Computed values

amorphous In-Ga-O with In:Ga = 1:5, O atom (bonded to 3 Ga; 3.65 Å from the defect) at an O vacancy (charge +2; the missing O was bonded to 1 In and 2 Ga; nearest metals Ga at 1.7 Å, Ga at 2.3 Å, In at 2.5 Å, Ga at 3.0 Å and Ga at 3.2 Å) by r²SCAN (remark: not checked against measurements; a learned potential made the glass; without the cell's charged background, about 0.2 eV higher per unit of positive charge; with the core hole its sign may differ) => O 1s binding energy shift in the initial-state approximation, relative to the O mean in the pristine film 0.44 eV, initial-state oxygen 1s core-electron binding energy minus that of the same atom without the defect -0.19 eV
amorphous In-Zn-O with In:Zn = 5:1, O atom (bonded to 3 In and 1 Zn; 3.46 Å from the defect) at interstitial H (charge -1; as a hydroxyl; nearest metals In at 2.6 Å, In at 2.8 Å, In at 2.8 Å, In at 2.8 Å and In at 2.8 Å) by r²SCAN (remark: not checked against measurements; a learned potential made the glass; it may ionize in a larger cell; metals trap two of the electrons, and in HSE06 such forms are almost never as stable as charge +1; includes a lasting rearrangement of the glass; without the cell's charged background, about 0.2 eV higher per unit of positive charge; with the core hole its sign may differ) => O 1s binding energy shift in the initial-state approximation, relative to the O mean in the pristine film -0.27 eV, initial-state oxygen 1s core-electron binding energy minus that of the same atom without the defect -0.03 eV
In-Ga-Zn oxide (amorphous, 1:4:1 metal atomic ratio), O atom (bonded to 1 In and 2 Ga; 2.59 Å from the defect) at an O vacancy holding one H (charge -1; as H on metal; the missing O was bonded to 1 In and 3 Ga; nearest metals Ga at 1.8 Å, Ga at 2.0 Å, In at 2.5 Å, Ga at 2.5 Å and Ga at 3.1 Å) by r²SCAN (remark: not checked against measurements; a learned potential made the glass; metals trap two of the electrons, and in HSE06 such forms are almost never as stable as charge +1; without the cell's charged background, about 0.2 eV higher per unit of positive charge; with the core hole its sign may differ) => O 1s binding energy shift in the initial-state approximation, relative to the O mean in the pristine film 0.01 eV, initial-state oxygen 1s core-electron binding energy minus that of the same atom without the defect 0.02 eV